First-principles data

CsHf8Nb8Si16Sb9Te7 (Cm) / r²SCAN+rVV10 / K_0 45 GPa